Simulation summary

Crystal & Symmetry & Case & Method & Remark & Result \\
\hline
HfZrO$_4$ (HZO) & #7 & Hf-site Sc next to O-site C, alloy with ordered site occupancies, energetically preferred defect structure taken separately for each charge & HSE & the pair may not be bound; its two charges lie on unlike sites or axes; not checked against measurements & (-3/-1) charge transition level above the VBM 3.48 eV; ∂(ε(-1/-3) − E$_{VBM}$)/∂P 12 meV/GPa; pressure dependence of the (-1/-3) level depth below E$_C$, d(E$_C$ − E$_T$)/dP -1 meV/GPa \\
GaAlSb$_2$ & #115 & interstitial Mo atom, ordered alloy & HSE & a lower state may be missing; spin-orbit coupling matters here, and is left out; less sure for a partly filled d or f shell; this method missed its lab check & (0/+1) charge transition level above the VBM 0.50 eV; (0/+1) charge transition level below the CBM 0.60 eV \\
ZrSiO4 & I41/amd & Be on Si's site & DD-RSH-CAM & - & (-2/-1) charge transition level above the VBM 2.87 eV; (-2/-1) charge transition level below the CBM 5.13 eV \\
InAl$_3$As$_4$ & #215 & interstitial O atom, ordered alloy & DD-RSH-CAM & a lower state may be missing; this method missed its lab check & (-2/0) charge transition level above the VBM 1.03 eV; (-2/0) charge transition level below the CBM 1.22 eV \\
InGaZnO$_4$ (IGZO) & #10 & antisite Zn on the Ga sublattice next to O-site N, ordered cation arrangement, at the O site with 1 Ga and 3 In nearest neighbours, mean distance 2.15 Å, net magnetization 1 μB in charge state +3 and 2 μB in charge state +2, metastable structure in charge state +2 & HISS & it has rearranged away from the named sites; an unsure charge correction; this method missed its lab check & (+2/+3) charge transition level above the VBM 3.55 eV; (+2/+3) charge transition level below the CBM 0.49 eV \\
YAG (yttrium aluminum garnet) & - & Al-site Sr, substitutional site 16a, coordination number 6 with O ligands, mean bond length at the site 1.92 Å & r2SCAN with HSE06 band edges + a polaron self-interaction correction & a charge may not be stable; the host's gap may be too narrow; the carriers probably lie mostly on the host's atoms; this method missed its lab check & (-1/0) charge transition level above the VBM 1.35 eV; (-1/0) charge transition level below the CBM 4.90 eV \\
rhombohedral BaTiO3 & R3m & Ni on Ba's site & DD-RSH-CAM & less sure for a partly filled d or f shell; the carriers may be the host's own; a charge may not be stable; this method missed its lab check & (-2/0) charge transition level above the VBM 4.52 eV; (-2/0) charge transition level below the CBM 0.67 eV \\
wurtzite GaN & P63mc & Fe on Ga's site next to Sn on Ga's site, in its lowest form at each charge & HSE & its two charges lie on unlike sites or axes; not checked against measurements & (0/+1) charge transition level above the VBM 2.23 eV; ∂(ε(+1/0) − E$_{VBM}$)/∂P 9 meV/GPa; pressure dependence of the (+1/0) level depth below E$_C$, d(E$_C$ − E$_T$)/dP 29 meV/GPa \\
bixbyite In2O3 & Ia-3 & Tc on In's site, on the In site with 6 O neighbours at a mean 2.18 Å, net spin 2 μB at charge +2 and 3 μB at charge +1, in a metastable form at charge +2 & HSE & - & (+1/+2) charge transition level above the VBM 0.89 eV; (+1/+2) charge transition level below the CBM 1.72 eV \\
β-silicon nitride & - & N vacancy next to N-site C, 3-fold Si-coordinated N site (mean distance 1.73 Å) and 3-fold Si-coordinated N site (mean distance 1.74 Å), total magnetic moment 1 μB for q = +1 and 0 μB for q = 0, metastable configuration for q = +1 & HSE & one charge is never the lowest (negative U) & (0/+1) charge transition level above the VBM 0.99 eV; (0/+1) charge transition level below the CBM 4.78 eV \\
silicon adatom on free-standing single-layer phosphorene & - & - & r2SCAN+rVV10 & such values missed their lab check & (0/+1) charge transition level above the VBM -0.10 eV; (0/+1) charge transition level below the CBM 1.13 eV; vacuum-aligned ε(+1/0) -5.29 eV \\
monoclinic hafnia & - & O vacancy next to Hf-site Y, O site with 3 Hf ligands, mean bond length 2.08 Å, net spin moment 0 μB when the charge is -1 and 1 μB when it is -2 & DD-r2SCAN & the pair isn't bound at some charges & (-2/-1) charge transition level above the VBM 6.08 eV; (-2/-1) charge transition level below the CBM 0.50 eV \\
atomic fluorine adsorbed on suspended monolayer 2H-WS$_2$ subjected to 2% equibiaxial tension & - & - & dielectric-dependent range-separated hybrid r2SCAN & such values missed their lab check & (0/+1) charge transition level above the VBM 0.81 eV; (0/+1) charge transition level below the CBM 1.61 eV; vacuum-aligned ε(+1/0) -5.51 eV; (-1/0) charge transition level above the VBM 1.43 eV; (-1/0) charge transition level below the CBM 0.99 eV; vacuum-aligned ε(0/-1) -4.89 eV \\
monoclinic zirconium dioxide & #14 & O-site N next to Zr-site Mg, lowest formation energy configuration for each q & r²SCAN & not checked against measurements & (+1/+2) charge transition level above the VBM 1.38 eV; ∂(ε(+2/+1) − E$_{VBM}$)/∂P -8 meV/GPa; pressure dependence of the (+2/+1) level depth below E$_C$, d(E$_C$ − E$_T$)/dP 9 meV/GPa \\
freestanding 1T-ZrS$_2$ monolayer with one S adatom & - & - & dielectric-dependent range-separated hybrid r2SCAN & one charge is never the lowest in HSE06 (negative U); such values missed their lab check & (-1/0) charge transition level above the VBM 2.49 eV; (-1/0) charge transition level below the CBM 0.37 eV; (-2/-1) charge transition level above the VBM 2.12 eV; (-2/-1) charge transition level below the CBM 0.74 eV \\
zincblende gallium(III) arsenide & - & Ga-site Ru, lowest formation energy configuration for each q & HSE & the spin is unsure & (-1/0) charge transition level above the VBM 1.06 eV; ∂(ε(0/-1) − E$_{VBM}$)/∂P 12 meV/GPa; pressure dependence of the (0/-1) level depth below E$_C$, d(E$_C$ − E$_T$)/dP 105 meV/GPa \\
diamond-cubic germanium & #227 & interstitial O atom next to a Ge vacancy, total magnetic moment 0 μB for q = 0 and 1 μB for q = -1 & HSE & - & (-1/0) charge transition level above the VBM 0.33 eV; (-1/0) charge transition level below the CBM 0.46 eV \\
Ta-for-Hf substitution with an adjacent S vacancy in isolated monolayer 1T-HfS$_2$ & - & - & HSE & such values missed their lab check & (+1/+2) charge transition level above the VBM 1.24 eV; (+1/+2) charge transition level below the CBM 0.94 eV; vacuum-aligned ε(+2/+1) -5.82 eV; (0/+1) charge transition level above the VBM 1.73 eV; (0/+1) charge transition level below the CBM 0.46 eV; vacuum-aligned ε(+1/0) -5.33 eV \\
c-silicon & - & Si self-interstitial next to substitutional Ge, total magnetic moment 1 μB for q = +1 and 0 μB for q = 0, metastable configuration at q = 0 & HSE & one charge is never the lowest (negative U); it has rearranged away from the named sites & (0/+1) charge transition level above the VBM 0.75 eV; (0/+1) charge transition level below the CBM 0.39 eV \\
Ga$_7$AlAs$_8$ & #216 & Ga-site W, ordered alloy, Wyckoff position 4a, coordinated by 4 As at an average distance of 2.46 Å & r2SCAN with HSE06 band edges & spin-orbit coupling matters here, and is left out; less sure for a partly filled d or f shell & (0/+1) charge transition level above the VBM 0.95 eV; (0/+1) charge transition level below the CBM 0.54 eV; (-1/0) charge transition level above the VBM 1.30 eV; (-1/0) charge transition level below the CBM 0.19 eV \\
MgZn3Se4 & P-43m & P on Mg's site, an ordered alloy & DD-RSH-CAM & - & (0/+1) charge transition level above the VBM 2.11 eV; (0/+1) charge transition level below the CBM 1.26 eV; (-1/0) charge transition level above the VBM 2.61 eV; (-1/0) charge transition level below the CBM 0.76 eV \\
an extra Ir atom in amorphous TiO2 & - & mean over cells' lowest sites & HSE06 on r2SCAN geometries & not checked against measurements; a learned potential made the glass & (+1/+3) charge transition level above the VBM 2.89 eV \\
Ni-for-Pt substitution with an adjacent Se vacancy in isolated monolayer 1T-PtSe$_2$ & - & - & rev-vdW-DF2 & such values missed their lab check & (0/+1) charge transition level above the VBM -0.01 eV; (0/+1) charge transition level below the CBM 1.31 eV; vacuum-aligned ε(+1/0) -5.87 eV; (-1/0) charge transition level above the VBM 1.16 eV; (-1/0) charge transition level below the CBM 0.14 eV; vacuum-aligned ε(0/-1) -4.70 eV \\
Pb2ZrTiO6 & R3m & vanadium (V, which isn't a vacancy) on Ti's site & DD-RSH-CAM & less sure for a partly filled d or f shell; this method missed its lab check & (0/+1) charge transition level above the VBM 1.24 eV; (0/+1) charge transition level below the CBM 3.18 eV; (-1/0) charge transition level above the VBM 1.96 eV; (-1/0) charge transition level below the CBM 2.45 eV \\
alpha-aluminum oxide & #167 & Al-site Zr next to O-site Cl, lowest formation energy configuration for each q & HSE & the pair may not be bound; not checked against measurements & (+1/+2) charge transition level above the VBM 5.48 eV; ∂(ε(+2/+1) − E$_{VBM}$)/∂P 7 meV/GPa; pressure dependence of the (+2/+1) level depth below E$_C$, d(E$_C$ − E$_T$)/dP 44 meV/GPa \\
wurtzite ZnO & P63mc & F on O's site next to a vacancy of Zn, net spin 1 μB at charge 0 and 0 μB at charge -1 & DD-r2SCAN & - & (-1/0) charge transition level above the VBM 1.27 eV; (-1/0) charge transition level below the CBM 2.08 eV \\
Ni_i in amorphous HfSiO$_4$ & - & ensemble mean over amorphous models, lowest-energy site in each & r²SCAN & not checked against measurements; a learned potential made the glass & (+1/+2) charge transition level above the VBM 2.16 eV; (0/+1) charge transition level above the VBM 3.24 eV; (-1/0) charge transition level above the VBM 4.18 eV \\
quartz (silicon dioxide) & #154 & interstitial Na atom next to O-site S, lowest formation energy configuration for each q & r²SCAN & not checked against measurements & (-1/0) charge transition level above the VBM 4.71 eV \\
galena (lead(II) sulfide) & - & Pb-site Gd & r2SCAN+rVV10 with HSE06 band edges + a hydrogenic model with r2SCAN's band mass & spin-orbit coupling matters here, and is left out; this method missed its lab check; 4f levels left out & (0/+1) charge transition level above the VBM 0.80 eV; (0/+1) charge transition level below the CBM 0.00 eV \\
cubic boron arsenide & - & B-site Fe, lowest formation energy configuration for each q & HSE & the spin is unsure; not checked against measurements & (-1/0) charge transition level above the VBM 0.54 eV; ∂(ε(0/-1) − E$_{VBM}$)/∂P -2 meV/GPa; pressure dependence of the (0/-1) level depth below E$_C$, d(E$_C$ − E$_T$)/dP -4 meV/GPa \\
4H-silicon carbide & - & C-site P next to Si-site Be, lowest formation energy configuration for each q & HSEsol & the spin is unsure; not checked against measurements & (0/+1) charge transition level above the VBM 0.22 eV; ∂(ε(+1/0) − E$_{VBM}$)/∂P 8 meV/GPa; pressure dependence of the (+1/0) level depth below E$_C$, d(E$_C$ − E$_T$)/dP -6 meV/GPa \\
Mg$_3$CdTe$_4$ & #215 & interstitial P atom, ordered alloy & DD-RSH-CAM & a lower state may be missing; the guest may have taken a host atom's site; spin-orbit coupling matters here, and is left out; this method missed its lab check & (+1/+3) charge transition level above the VBM 0.55 eV; (+1/+3) charge transition level below the CBM 2.81 eV \\